## GaAs (F-43m), ordered alloy with Mn on 1 of 8 Ga sites, neutral Ga7MnAs8 cell of symmetry F-43m, in shear on (111) along [11-2], other stresses relaxed
DFT-r2SCAN results
Ga-As bond length (most elongated bond of this type) under a shear strain of 35%: 2.572 Å
Ga-As bond length (most elongated bond of this type) under a shear strain of 35.9%: 2.586 Å
Ga-As bond length (most elongated bond of this type) under a shear strain of 36.8%: 2.605 Å
Ga-As bond length (most elongated bond of this type) under a shear strain of 38.5%: 2.629 Å